DFT results

According to HSE06 on r²SCAN geometries, a Ga atom (bonded to 4 O; 3.42 Å from the defect) at an O vacancy (charge +2; the missing O was bonded to 2 In and 1 Ga; nearest metals Ga at 2.0 Å, In at 2.1 Å, In at 2.5 Å, In at 3.0 Å and In at 3.2 Å) in amorphous InGaO_x (In/Ga = 1/2) (remark: such values missed their lab check; a learned potential made the glass; the sign means little, as η is near 1) has a nuclear quadrupole coupling constant C_Q of ⁷¹Ga of -15.5 MHz.

At the r²SCAN with semicore states level, a Ga atom (bonded to 5 O at 1.84 to 2.10 Å) in amorphous In-Ga oxide (In:Ga = 1:5) (defect-free, quenched sample 6) (remark: such values missed their lab check; a learned potential made the glass) shows a nuclear quadrupole coupling constant C_Q of ⁷¹Ga of -15.1 MHz.

At the LAK on r²SCAN geometries level, a Ga atom (bonded to 4 O at 1.83 to 1.87 Å) (the 3rd highest in coupling of 3 such) in amorphous GaZnO_x (Ga/Zn = 5/1) (quenched sample no. 4, free of defects) (remark: such values missed their lab check; a learned potential made the glass) shows a nuclear quadrupole coupling constant C_Q of ⁷¹Ga of -17.0 MHz.

According to r²SCAN with semicore states, a Ga atom (bonded to 4 O at 1.79 to 1.89 Å) (the higher in coupling of 2 such) in amorphous GaZnO_x (Ga/Zn = 2/1) (quenched sample no. 3, free of defects) (remark: such values missed their lab check; a learned potential made the glass) has a nuclear quadrupole coupling constant C_Q of ⁷¹Ga of -13.9 MHz.

At the HSE06 on r²SCAN geometries level, a Ga atom (bonded to 4 O; 3.60 Å from the defect) at an O vacancy (charge 0; the missing O was bonded to 3 Ga; nearest metals Ga at 1.6 Å, Ga at 1.8 Å, Ga at 2.1 Å, Ga at 3.1 Å and Ga at 3.3 Å) in amorphous Ga2O3 (remark: such values missed their lab check; a learned potential made the glass) shows a nuclear quadrupole coupling constant C_Q of ⁷¹Ga of 21.6 MHz.